Computed values

Task: estimate the PBEsol result for a neutral native Se interstitial in Cd8Se5Te3 (P3m1) (48-atom supercell).
Answer: calculated E_LUMO − E_HOMO 0.124 eV

Task: estimate the RS-DDH result for Ta on the Zn site in wurtzite-derived ZnSiN2 (site fraction 1/8).
Answer: calculated E_LUMO − E_HOMO 1.018 eV

Q: What does PBEsol+D3(BJ) give for Cl substituting for Se (site 3 of 3) in Cd2Hg3Se3Te2 (Cm) (1 in 9)?
A: The calculated E_LUMO − E_HOMO is 0.000 eV.

Q: What does SOGGA give for an ultrathin sheet of SiS?
A: The calculated E_LUMO − E_HOMO is 0.143 eV.

Task: estimate the r2SCAN result for Sb on the Se site (next to 3 Cd and 1 Hg) in Cd3HgSe2Te2 (Pm) (site fraction 1/8).
Answer: calculated E_LUMO − E_HOMO 0.000 eV

Q: What does rVV10 give for Te substituting for Se in PdSe2 (P21/c) (6.25% Te)?
A: The calculated E_LUMO − E_HOMO is 0.000 eV.

Q: What does PBEsol give for a neutral Ge vacancy (site 2 of 2) in SnGe2Si5 (Pmm2) (32-atom supercell)?
A: The calculated E_LUMO − E_HOMO is 0.000 eV.

Q: What does r2SCAN give for a neutral C vacancy (next to 2 Si and 2 Ti) in TiSiC2 (P-4m2) (32-atom cell)?
A: The calculated E_LUMO − E_HOMO is 0.000 eV.